BeCN2 [I-42d, no. 122] by a fit to the RPA's screening (on r²SCAN's bands) => range-separation parameter μ 1.42 Å⁻¹
MoLaN3 [R3c, no. 161] by a fit to the RPA's screening (on r²SCAN's bands) => range-separation parameter μ 1.45 Å⁻¹
Cd4Hg2Tl2Te7 [Cm, no. 8] by a fit to the RPA's screening (on r²SCAN's bands) => range-separation parameter μ 1.12 Å⁻¹
GaAgTe2 [I-42d, no. 122] by a fit to the RPA's screening (on r²SCAN's bands) => range-separation parameter μ 1.15 Å⁻¹
Ca3N2 [R32, no. 155] by a fit to the RPA's screening (on r²SCAN's bands) => range-separation parameter μ 1.27 Å⁻¹
KClO3 [I-42m, no. 121] by a fit to the RPA's screening (on r²SCAN's bands) => range-separation parameter μ 1.38 Å⁻¹
YAlB2O6 [R-3, no. 148] by a fit to the RPA's screening (on r²SCAN's bands) => range-separation parameter μ 1.50 Å⁻¹
Al7O2F17 [C2] by a fit to the RPA's screening (on r²SCAN's bands) => range-separation parameter μ 1.49 Å⁻¹
AlPO4 [Pnma, no. 62] by a fit to the RPA's screening (on r²SCAN's bands) => range-separation parameter μ 1.48 Å⁻¹
bridgmanite (MgSiO3) [Pnma, no. 62] by a fit to the RPA's screening (on r²SCAN's bands) => range-separation parameter μ 1.54 Å⁻¹
Al2MgSe4 [R-3m, no. 166] by a fit to the RPA's screening (on r²SCAN's bands) => range-separation parameter μ 1.18 Å⁻¹
GeO2 [C2/m] by a fit to the RPA's screening (on r²SCAN's bands) => range-separation parameter μ 1.37 Å⁻¹
zinc-blende GaP [F-43m] by a fit to the RPA's screening (on r²SCAN's bands) => range-separation parameter μ 1.24 Å⁻¹
MgSe [F-43m, no. 216] by a fit to the RPA's screening (on r²SCAN's bands) => range-separation parameter μ 1.04 Å⁻¹
monoclinic GaTe by a fit to the RPA's screening (on r²SCAN's bands) => range-separation parameter μ 1.13 Å⁻¹
K2NiF4-type Ca2SiO4 by a fit to the RPA's screening (on r²SCAN's bands) => range-separation parameter μ 1.52 Å⁻¹
wurtzite ZnTe [P63mc] by a fit to the RPA's screening (on r²SCAN's bands) => range-separation parameter μ 1.18 Å⁻¹
wolframite-type VInO4 [P2/c, no. 13] by a fit to the RPA's screening (on r²SCAN's bands) => range-separation parameter μ 1.43 Å⁻¹
zavaritskite (BiOF) [P4/nmm] by a fit to the RPA's screening (on r²SCAN's bands) => range-separation parameter μ 1.36 Å⁻¹
wurtzite MgTe [P63mc, no. 186] by a fit to the RPA's screening (on r²SCAN's bands) => range-separation parameter μ 1.09 Å⁻¹
SrY2O4 [P-6] by a fit to the RPA's screening (on r²SCAN's bands) => range-separation parameter μ 1.41 Å⁻¹
NbO2F [R3, no. 146] by a fit to the RPA's screening (on r²SCAN's bands) => range-separation parameter μ 1.18 Å⁻¹
Be2ZnSi3N6 [C2, no. 5] by a fit to the RPA's screening (on r²SCAN's bands) => range-separation parameter μ 1.48 Å⁻¹
Ga4As3P [I-42m, no. 121] by a fit to the RPA's screening (on r²SCAN's bands) => range-separation parameter μ 1.21 Å⁻¹